Computed values

With r2SCAN, we obtain for Mg2NbN3 in Ama2 a computed energy band gap of 1.74 eV.
Calculations on Al2C in Pa-3 with r2SCAN yield a mean atomic volume of 11.9 Å³/atom.
Calculations on the (001) face of CoPd$_{5}$Si$_{2}$ in No. 26 with r2SCAN yield a surface energy γ of 1.66 J m-2.
With PBEsol+DMFT at 600 K with J = 1.2 eV and a fixed double counting, we obtain for westerveldite (FeAs) (j: 1.2, double counting: fixed, bands: pbesol, kelvin: 600) a magnetic-ion character at the poorer band edge in DMFT, set to 0 if gapless or if a wide band determines the gap of 0.00 %.
With DD-r²SCANH with spin-orbit coupling, we obtain for double perovskite Ba$_{2}$MgMoO$_{6}$ a bandgap difference (lowest direct − fundamental, DD-r2SCANH) of 0.06 eV.
With r2SCAN, we obtain for Mn$_{3}$P in No. 221 a modulus of elasticity in shear of 78 GPa and a modulus of elasticity of 185 GPa.
Calculations on Mn$_{8}$B in No. 225 with r2SCAN yield an E$_{f}$ of 0.01 eV/atom.
Calculations on Th3P4-type Zr$_{3}$N$_{4}$ with AFQMC on cohesion (with the RPA's size correction) yield an atomisation energy per atom calculated with AFQMC of 7.16 eV/atom and a proportion of the cohesion energy arising from correlation effects of 43 %.